DFT results

| Compound | Symmetry | Method | Remark | Magnetic moment [μB/atom] |
|---|---|---|---|---|
| MgNiGa2 | Cmcm | PBE | - | 0.0 |
| indium orthoniobate | P2/c | r2SCANh | - | 0.0 |
| Sc2PtHgSn2 | P-4m2 | HSE06 | - | 0.0 |
| Y2Ta7Ru3B8 | Pmmm | PBE | - | 0.0 |
| KCoS2 | C2/c | r2SCAN+rVV10 | - | 0.2 |
| HgPdO2 | C2/m | r²SCAN | - | 0.0 |
| BaZn2SnSb | P4/nmm | r²SCAN | - | 0.0 |
| Y2Fe8Co9 | P6/mmm | r²SCAN | - | 1.9 |
| powellite (calcium molybdenum oxide) | - | PBE | - | 0.0 |
| KSrMo8O12 | P4/m | r²SCAN | the magnetic order is undecided | 0.0 |
| KCu4Sb2 | R-3m | r²SCAN | - | 0.0 |
| rubidium lead trifluoride | P213 | r²SCAN | - | 0.0 |
| magnesium thioaluminate | P-42c | r²SCAN | - | 0.0 |
| ZrTiNi2Sn2 | R3m | r²SCAN | - | 0.0 |
| Fe4Ga3AlO12 | Pm | r2SCAN+U | - | 0.0 |
| HgP2 | P-3m1 | r2SCAN+D4 | - | 0.0 |